Simulation summary

Compound; Space group; Method; Atomic volume [A^3/atom]
CuHO6P2; C2/c; r2SCAN+rVV10; 11
Gd16In4Ir4O; F-43m; DFT (r2SCAN); 26
Au6BaSn4; P-6; DFT (r2SCAN); 24
In5NbRu6; Cmmm; DFT (r2SCAN); 16
PdAg2Zn3; Cmmm; DFT (r2SCAN); 15
RuZn15; P-6m2; DFT (r2SCAN); 14
CrO6SnY; Cc; r2SCAN+U; 12
Al3Ga4Zn2; P3m1; DFT (r2SCAN); 17
BiPuO4; I41/amd; r2SCAN+U; 13
Ba3SrZn; P21/m; DFT (r2SCAN); 52
AgF3; Pnma; DFT (r2SCAN); 16
K2NaHoCl6; P21/c; r2SCAN+rVV10; 27
CsSSe; P-1; r2SCAN+rVV10; 35
Al2Ba2S5; C2/c; r2SCAN+rVV10; 26
MoV2W6; P-3m1; DFT (r2SCAN); 15
Cl8Cu2HfRb; P-1; r2SCAN+rVV10; 26